At the DFT (PBEsol) level, Zn-Si codoped zincblende Al₀.₇₅Sc₀.₂₅N with 2.08% and 2.08% of the cations replaced, respectively (zero pressure, one Al₃₄Sc₁₂SiZnN₄₈ SQS) (remark: not checked against measurements) shows a unit-cell dimension a of 4.493 Å.
According to HSE06 hybrid DFT, interstitial H near the interface of SiO2 on Si0.75Ge0.25(001) strained to Si (3.9 Å into the Si0.75Ge0.25 from interface 2, bonded to 2 Si at charge +1, bonded to 1 Si at charge -1) (remark: one site in one model; this method missed its lab check) has a (+1/-1) charge transition level above the VBM of Si₀.₇₅Ge₀.₂₅ of 0.48 eV, a trap level (+1/-1) below EC of Si₀.₇₅Ge₀.₂₅ of 0.43 eV, a trap energy ET − EV for the +1/-1 transition, with respect to the a-SiO₂ valence band of 4.88 eV and a separation between the amorphous SiO₂ conduction-band edge and the +1/-1 trap level, EC − Et of 2.59 eV.
According to ωB97X-D3(BJ), the exit-channel complex of the gas-phase Al(CH₃)₂Cl + SiHCl₃ → Al(SiCl₃)(CH₃)₂ + HCl silylation (singlet state) has an Al–Cl distance (bond broken in the reaction) of 2.54 Å, a Mayer bond order (MBO) of the Al–Cl bond cleaved during the reaction of 0.37, a H–Si distance (bond broken in the reaction) of 2.90 Å, a Mayer bond order (MBO) of the H–Si bond cleaved during the reaction of 0.00, an Al–Si distance (bond formed in the reaction) of 2.46 Å and a Mayer bond order of the new Al–Si bond made by the reaction of 0.74.
At the r2SCAN+rVV10 level, the ligand transfer F* + AlCl(CH3)2 → CH3* + AlFCl(CH3), which hands CH3 to a top Zn atom (originally bonded to 5 F) on ZnF₂ (110) surface (lateral cell area of 1.65 nm²) (remark: this method missed its lab check on barriers; a higher saddle may lie on the way) shows an intrinsic barrier from the adsorbed state of 0.04 eV, a transition-state energy relative to the separated reactants of -2.20 eV, a backward barrier from the adsorbed product state of 0.00 eV and a largest cumulative energy rise from any state to a later one on the reaction and desorption pathway of 2.56 eV.
At the ωB97M-V//ωB97X-D3(BJ) level, gaseous SiH2(NMe2)2 (name: bis(dimethylamino)silane) shows a cation energy change on optimisation from the neutral molecule's geometry of -0.57 eV.
At the r2SCAN meta-GGA level, F on O's site in amorphous In-Ga-Zn oxide (In:Ga:Zn = 3:2:1) (charge -1, as a fluoride ion, with two electrons trapped near it, with F bonded to In at 2.15 Å, Zn at 2.23 Å, Ga at 2.29 Å) (remark: a learned potential made the glass; in a larger cell the conduction band may take its electrons) shows a highest harmonic wavenumber of the defect with the host atoms frozen of 343 1/cm and a Bader charge of that F of -0.81 e.
At the r2SCAN meta-GGA level, a Zn atom (bonded to 5 O; 3.03 Å from the defect) at an O vacancy holding two H (charge +2; as one H on metal and a hydroxyl; the missing O was bonded to 3 In and 1 Zn; nearest metals Zn at 1.7 Å, In at 2.2 Å, In at 2.3 Å, In at 2.5 Å and Zn at 3.0 Å) in InGaZnO₄ (amorphous) (remark: not checked against measurements; a learned potential made the glass; without the cell's charged background, about 0.2 eV higher per unit of positive charge; with the core hole its sign may differ) shows an initial-state ΔBE(Zn 1s) vs. the Zn mean in the defect-free film of 0.23 eV and an initial-state contribution to the Zn 1s binding energy shift, referenced to the same atom with no defect present of 0.21 eV.
According to CCSD(T)//ωB97X-D3(BJ), the gas-phase dissociative ionization e⁻ + nHexNH2 → CH3CH2CH2CH2CH2CH2⁺ (rearranged) + NH2 + 2 e⁻ (parent molecule: hexylamine) has a thermochemical reaction threshold ΔE(0 K) of 10.51 eV.